We ran r2SCAN on r2SCAN+rVV10 geometries on a C atom (bonded to 3 C) of gaseous 1-ethylcyclopentadiene (EtCpH) (in the isolated-molecule limit) and found that its Bader charge of C (ground state) is -0.05 e and its Bader charge of C (with the core hole, counting its charge) is -1.18 e.

We ran r2SCAN on interstitial O₂ in an amorphous In–Ga–Zn oxide with atomic ratio In:Ga:Zn = 5:1:6 (cavity-adjacent position occupied in the 0 charge state by spin-triplet O₂, both O atoms uncoordinated by metal) (remark: a learned potential made the glass; not checked against measurements, and a related check on crystals missed; one site in one model; includes a lasting rearrangement of the glass) and found that its effective correlation energy U is 0.10 eV.

When the gas-phase dissociation IrCp(C2Me2)(CO) → IrCp(CO) + MeC≡CMe (C2Me2: 2-butyne) is calculated with r2SCAN-D4//ωB97X-D3(BJ) (remark: not checked against measurements; a ground state's spin is unsure), the bond dissociation energy at 0 K is 2.56 eV.

When Cl₂ on CH₃-terminated Si(111), all top-layer Si dangling bonds capped by CH₃ (0.87 intact molecules per nm²) is calculated with HSE06-D3//r2SCAN+rVV10 (remark: not checked against measurements; the gap nearly closes, so it's sensitive to the cell and method), the adsorption energy (negative if bound) is -0.19 eV.

We ran LC-ωPBE-D3(BJ)/SMD//B3LYP-D4 on the aqueous cleavage of the Si-F bond of SiF3-F by NH3 (3 further explicit waters, etchant at 1 mol/L, an alternative to the lowest path found, associative path) (remark: this method missed its lab check; rough, as a constrained structure stands in for a saddle) and found that its Gibbs energy barrier at 25 °C (largest rise from the reactants or any minimum reached first) is 76.3 kJ/mol.

When the reactant complex for HN(CH₃)₂ + cyclo[OSiH₂OSiH₂] → CH₃N(CH₃)SiH₂OSiH₂OH in the gas phase (singlet; second reactant: a molecular model of a siloxane ring of two Si; surface modeled: silica) is calculated with ωB97X-D3(BJ), the entropy at 298 K and 1 bar relative to the separated reactants is -156.0 J/(mol K) and the total Hirshfeld charge on the first reactant's atoms is 0.31 e.

We ran HSE06 on As on Ga's site near the interface of Al2O3 on As-terminated In0.5Ga0.5As(001) (2.2 Å into the In0.5Ga0.5As from interface 2, the lower As-terminated (001) face of In0.5Ga0.5As against Al2O3, at a site bonded to 4 As) (remark: one site in one model; includes a wider rearrangement of the stack; this method missed its lab check) and found that its transition level above valence band of In0.5Ga0.5As (+2/+1) is 0.20 eV, its transition level below conduction band of In0.5Ga0.5As (+2/+1) is 0.32 eV, its transition level above valence band of amorphous Al2O3 (+2/+1) is 3.78 eV and its transition level below conduction band of amorphous Al2O3 (+2/+1) is 1.66 eV.

When antipolar orthorhombic (Pbca) Hf0.5Zr0.5O2 with Al on 6.25% of the cation sites, Sc on 6.25% of the cation sites and compensating vacancies on 3.12% of the O sites (stress-free, one quasi-random Hf14Zr14Al2Sc2O62 cell) is calculated with r2SCAN (remark: not checked against measurements), the shortest edge of the pseudocubic cell is 5.021 Å, the middle edge of the pseudocubic cell is 5.059 Å and the longest edge of the pseudocubic cell is 5.211 Å.

When Cu on B's site in NbB2 (P6/mmm) is calculated with optB86b-vdW on r2SCAN geometries (remark: not checked against measurements), the solution energy (against bulk Cu and bulk B) is 1.42 eV.

When oxygen atoms randomly occupying nitrogen lattice sites in zirconium mononitride (ZrN) (Fm3̄m) (12% of N sites, equivalent to 5.8 per 100 total lattice sites) is calculated with PBEsol, the density of states at the Fermi level is 0.31 states/(eV atom).

We ran r2SCAN with HSE06 band edges on Re_Si in 4H-silicon carbide (Wyckoff 2b site, 4-fold coordinated by C, mean neighbour distance 1.89 Å) (remark: a charge may not be stable) and found that its highest stable charge is 3 e.

When layer of C adatoms on the Si-terminated (111) surface of C54-phase TiSi₂ (lateral cell area: 1.36 nm²) is calculated with r2SCAN+rVV10//rev-vdW-DF2 (remark: not checked against measurements; the surface itself rearranges; lies above a mixture of thinner and denser layers in rev-vdW-DF2), the mean formation energy per adsorbate (8.8 per nm², against CH4(g) and H2(g)) is 2.12 eV and the mean formation energy per adsorbate (9.5 per nm², against CH4(g) and H2(g)) is 2.11 eV.

When Ru(EtCp)2 adsorbed on chlorinated monoclinic HfO2(-111), with 2.3 terminal Cl and 6.9 bridging Cl per nm² (coverage 0.76 per nm², intact) is calculated with HSE06-D3//r2SCAN+rVV10 (remark: not checked against measurements), the adsorption energy (negative if bound) is -0.87 eV.

When the etch step (*O)3SiH + HF(g) + HF(g) → (*O)3SiF + HF(g) + H2(g) (HF replacing H, with a second HF as the proton's relay) on α-cristobalite SiO2(101) with 4.9 Si-H per nm² (1.63 nm² slab model) is calculated with r2SCAN+rVV10, the highest occupied level of the slab (before the step, relative to vacuum) is -8.13 eV, the lowest unoccupied level of the slab (before the step, relative to vacuum) is -0.74 eV and the change in the cell's outward dipole (at the transition state, from the surface before the step) is -0.03 e Å.

We ran rev-vdW-DF2 on an ordered monolayer of the amine C6H7N (R-NH2 → RNH2*, R = phenyl) on Ru(0001) (clean surface) (1-molecule cell, 3.17 molecules/nm²) and found that its mean number of bonds to the surface is 1 per molecule and its bond length from the molecule's N to the surface's Ru is 2.24 Å.

We ran r2SCAN+rVV10 on the reaction BuNH2 → C4H10N* + H* (by C-H scission; BuNH2 = butylamine) on bare (111) face of copper (slab cell with a surface area of 0.88 nm²) and found that its Bader charge of the reacting Cu atom at the transition state is 0.06 e, its Bader charge of the reacting C atom at the transition state is 0.60 e and its Bader charge of the reacting H atom at the transition state is -0.30 e.

We ran harmonic transition-state theory on optB88-vdW//rev-vdW-DF2 on the reaction CH3CH(CH3)NC(CH3)N* → CH3C(CH3)NC(CH3)N* + H* on Co/Si-terminated CoSi(100) (remark: the same calculation in rev-vdW-DF2 missed its lab check on barriers) and found that its log10 of the forward rate constant in s⁻¹ (200 °C) is 6.7, its log10 of the forward rate constant in s⁻¹ (300 °C) is 7.9, its log10 of the forward rate constant in s⁻¹ (400 °C) is 8.8 and its log10 of the backward rate constant in s⁻¹ (300 °C, per site at unit coverages) is 10.2.

We ran B3LYP-D4/C-PCM on the third transition state in the aqueous cleavage of the Si-N bond of Si(NH2)3-N(SiH3)2 (a cluster model of silicon nitride) by water (helped by HF) (3 further explicit waters, etchant at 1 mol/L, associative path; at this point: 2 H transfers) and found that its Si-N distance (bond to the leaving group) is 1.768 Å and its magnitude of the imaginary frequency is 599 cm-1.

We ran r2SCAN on an In atom (bonded to 5 O; 3.99 Å from the defect) at interstitial H (charge +1; as a hydroxyl; nearest metals Zn at 2.2 Å, Zn at 2.4 Å, Zn at 2.7 Å, In at 2.7 Å and In at 2.9 Å) in amorphous InGaZnO₄ (remark: such values missed their lab check, which had only other elements; a learned potential made the glass) and found that its quadrupole coupling C_Q of ¹¹⁵In is 265 MHz and its field-gradient asymmetry η is 0.54.

When Si-Si oxidation by H₂O₂(aq) at Si(OH)₂-Si (edge of H-passivated Si10 cage, Si(100) cluster model) (stepwise oxidative pathway, 1 M etchant, 3 added explicit waters) is calculated with r2SCAN-D4/SMD//B3LYP-D4 (remark: this method missed its lab check; in ωB97M-V/SMD it lies below a neighboring minimum, so is no barrier from that side), the Gibbs energy of the first transition state relative to the separated reactants (Si-O forms and H transfer, 25 °C) is 51.6 kJ/mol.

When a Ga atom (neighbours O at 1.81, 1.84, 1.85 and 1.93 Å; nearest metal Ga at 3.15 Å; 3.72 Å from the defect) at interstitial H (charge +1; as a hydroxyl; nearest metals Ga at 2.3 Å, Zn at 2.4 Å, Ga at 2.8 Å, In at 3.1 Å and Zn at 3.2 Å) in amorphous In-Ga-Zn oxide (In:Ga:Zn = 4:2:3) is calculated with r2SCAN (remark: not checked against measurements; a learned potential made the glass; without the cell's charged background, about 0.2 eV higher per unit of positive charge; with the core hole its sign may differ), the initial-state Ga 1s binding-energy shift (relative to its element's mean in the defect-free film) is 0.35 eV and the initial-state Ga 1s binding-energy shift (relative to the same atom without the defect) is 0.25 eV.

We ran r2SCAN molecular dynamics on the recoil ejection of Al from the surface of uncovered Al(110) substrate (kick along the outward normal to the Al atom, which has 7 Al-Al bonds to the surface and is outermost, 0.90 nm² cell at 0 K) (remark: not checked against measurements) and found that its outward kinetic energy left to the Al once it has escaped (estimated after a recoil of 4.102 eV) is 0.14 eV and its outward kinetic energy left to the Al once it has escaped (estimated after a recoil of 5.673 eV) is 1.75 eV.

When MoO2Cl2 adsorbed on a full inhibitor layer of 1,2,4-triazole (bound by triazole + OH* → C2H2N3* + H2O; 2.7 per nm²) on a-Al₂O₃ with an OH site density of 7.2 sites/nm² (slab cell with a surface area of 1.11 nm²) is calculated with r2SCAN+rVV10 (remark: one patch of a glass that a learned potential made; the slab has a lower form), the shortest distance from the molecule's Cl to the surface's H is 2.58 Å, the shortest distance from the molecule's Mo to an inhibitor's N is 2.22 Å, the shortest distance from the molecule's O to the surface's Al is 2.01 Å, the height of the precursor's Mo above the undisturbed layer's top heavy atom is -0.2 Å and the net Bader charge of the adsorbed molecule is -0.20 e.

When SiF₄ adsorbate on a bare germanium (100) substrate, p(2×2) buckled-dimer surface (0.78 intact molecules per nm²) is calculated with RPBE-D3//r2SCAN+rVV10 (remark: the same calculation in r2SCAN+rVV10 missed its lab check), the adsorption energy (negative if bound) is -0.25 eV.

When the reaction 27/4 CoSi2(s) + Co(CO)3(NO)(g) → 1/4 Si3N4(s) + 31/4 CoSi(s) + 2 SiO2(s) + 3 SiC(s) is calculated with rev-vdW-DF2 (remark: this method missed its lab check, putting depositions too far uphill), the electronic reaction energy is -16.10 eV, the reaction free energy with each gas at 1 bar (200 °C) is -14.15 eV, the reaction free energy with each gas at 1 bar (300 °C) is -13.77 eV and the reaction free energy with each gas at 1 bar (400 °C) is -13.37 eV.

When In_Zn in zincite (zinc(II) oxide) ([defect] = 1×10²⁰ cm⁻³, q = +1, ignoring scattering from mobile carriers) is calculated with HSE06 (partly with r2SCAN force constants) + T-matrix and Boltzmann transport (remark: the same calculation in r2SCAN missed its lab check on dopants that give free carriers; the defect's scattering is probably a little low; the longest shear waves are probably too slow), the mean phonon-defect scattering rate from the force-constant change alone (0.5 THz) is 0.0058 ns⁻¹ and the mean phonon-defect scattering rate from the force-constant change alone (1 THz) is 0.092 ns⁻¹.

We ran r2SCAN+rVV10 on In ad-cluster of 4 atoms on Mo(110) (most favorable adsorption geometry found, cluster unreacted with the surface) (remark: this method missed its lab check; a larger cell may hold a lower, longer shape) and found that its binding energy per atom against isolated adatoms (positive if bound) is 0.22 eV, its energy to detach one atom as an isolated adatom is 0.37 eV, its binding energy per atom against free atoms (positive if bound) is 3.56 eV and its energy to split into adsorbed clusters of 2 and 2 atoms is 0.37 eV.

When the gas-phase reaction CoCl2(tmeda) → CoCl2 + tmeda (tmeda: tetramethylethylenediamine) is calculated with ωB97M(2)//PBE0-D3(BJ) (remark: not checked against measurements), the bond dissociation enthalpy at 298 K is 226.2 kJ/mol.

We ran r2SCAN on HSE06 geometries on the Nᵢ–Nᵢ pair in wurtzite gallium(III) nitride (charge +1, spin 1/2, about C1 symmetry, nucleus: N with 1 N at 1.39 Å and 3 Ga at 1.95 to 2.05 Å, 1.39 Å from the atom with the most spin) and found that its quadrupole coupling eQVzz/h of ¹⁴N is 4.29 MHz and its net spin on the atom (in its Voronoi cell) is 0.054 electrons.

We ran r2SCAN on germanium monotelluride (GeTe) (R3m) (polar rhombohedral structure, in tension along [10-10], other stresses relaxed) (remark: past the peak, where the crystal may have given way) and found that its strain energy (at 2.5% tensile strain) is 3.0 meV/atom.

We ran HSE06 on Te on Mo's site in free-standing monolayer 2H-MoTe2 (remark: the defect holds the carrier little better than the perfect sheet does; such values missed their lab check) and found that its transition level above valence band (-1/-2) is 1.64 eV, its transition level below conduction band (-1/-2) is -0.08 eV and its transition level relative to the vacuum level (-1/-2) is -3.57 eV.

When gaseous HfBr4 (10 Pa in 100 Pa of N2) is calculated with unimolecular rate theory on ωB97M-V//PBE0-D3(BJ) (remark: this method missed its lab check on main-group rates), the log10 of an upper bound on the total one-step unimolecular decomposition rate in s⁻¹ (100 °C) is -41.7, the log10 of an upper bound on the total one-step unimolecular decomposition rate in s⁻¹ (200 °C) is -29.3, the log10 of an upper bound on the total one-step unimolecular decomposition rate in s⁻¹ (300 °C) is -21.4 and the log10 of an upper bound on the total one-step unimolecular decomposition rate in s⁻¹ (400 °C) is -16.1.